Computed values

monoclinic Bi3SeS3 [P21/m] / HSE06 with spin-orbit coupling / HSE06 energy gap without minus with spin-orbit interaction 0.00 eV
tetragonal ordered Rb0.25Na0.75Li3SiO4 [I4/m] / r2SCAN / atomic volume 10.3 Å3/atom
orthorhombic CaLa3Pt2 [Pmc21] / r2SCAN / shear modulus μ 15 GPa / elastic modulus 41 GPa
tetragonal CaRh2Ge2(103) slab [I4/mmm] / LDA / surface energy per unit area 1.43 J/m²
Ho(TeO3)Cl [Pnma] / r²SCAN+rVV10 (remark: 4f moments left out) / net magnetic moment μ 0.00 μB/atom
hexagonal AgCuAl2O4 [P-6m2] / r2SCAN / calculated bandgap energy 1.26 eV
orthorhombic GeBrF [Pnma] / r²SCAN+rVV10 / atomic volume 22.5 Å3/atom
HgZn3Te4 [Pmn21], Li on Zn's site / derived from HSE06 and from a hydrogen-like model (on r²SCAN+rVV10's band mass) / distance from the dopant's acceptor transition level to the nearer of the VBM and CBM 0.05 eV
Na8Sr [I4/mmm] / r2SCAN / atomic volume 40.1 Å3/atom
orthorhombic ZnGa [Cmcm], Ar_i defect / r2SCAN (remark: for that concentration alone, with the framework broken) / E_b of one added Ar atom -2.31 eV
CuBeGaSe3 [Cm] / HSE06 / calculated minimum direct band gap 1.79 eV / ρ 5.16 g/cm^3 / energy above the convex hull of competing phases 28 meV atom⁻¹
orthorhombic Hf(CN2)2 (hafnium carbodiimide) [Pbcn], B_C defect / r²SCAN, against HSE06's band edges / deepest defect transition level, from the nearer of the VBM and CBM 1.08 eV / acceptor level position above E_v 1.08 eV / classical capture barrier 1.49 eV / acceptor-related emission peak energy 2.06 eV
triclinic Cu21Ag19 [P1] / r2SCAN / calculated bandgap energy 0.00 eV
Cd4ZnTe5 [R3m], Na on Cd's site / the study of a defect (r²SCAN+rVV10, against HSE06's band edges, with one trapped carrier's self-interaction removed) / defect formation energy for a midgap Fermi level, minimized over the allowed atomic chemical potentials 0.56 eV
tetragonal MgIrIn4(110) slab [I4/mcm] / r2SCAN (remark: on the first side of (110), next to Ir) / r2SCAN CH4(g) dissociative chemisorption barrier 1.192 eV / E_TS for CH4 dissociation in r2SCAN 1.19 eV
rhombohedral Ba3Sc4O9 [R-3] / r2SCAN / ρ 5.30 g/cm^3 / atomisation energy per atom 6.51 eV/atom